At the TASK level, an extra oxygen atom in an interstitial position near the SiO2/SiC(11-20) boundary (4H polytype) (z = 0.8 Å into a-SiO2 (z = 0 at interface 1), nearest bonded atoms 2 Si at q = +1 and 2 Si at q = -2) (remark: one site in one model; its rebonding leaves an atom further out short of a bond; the defect moves or rebonds away from this site; not converged with the cell's size; its depth differs with its charge; the same calculation in HSE06 missed its lab check) shows an ε(-1/-2) − E_VBM, 4H-SiC of 1.22 eV.